First-principles data

Crystal & measured & Functional & Transverse optical phonon frequency at the Γ point [cm^-1] \\
\hline
NaCl-type LiI & zone-centre TO phonon 144 cm⁻¹ (NaCl structure) & revPBE+D3 & 188 \\